DFT results

Compound	System	Method	Remark	¹⁷O quadrupole coupling constant (C_Q) [MHz]	η (EFG)
amorphous InGaZnO4	O atom (bonded to 1 In, 2 Ga and 1 Zn; 2.57 Å from the defect) at interstitial H (charge -1; as H on metal; nearest metals Zn at 1.6 Å, Zn at 1.7 Å, Ga at 2.5 Å, Ga at 2.8 Å and In at 3.5 Å)	r2SCAN meta-GGA	such values missed their lab check; a learned potential made the glass; usually not the lowest form at this charge; includes a lasting rearrangement of the glass	2.64	0.43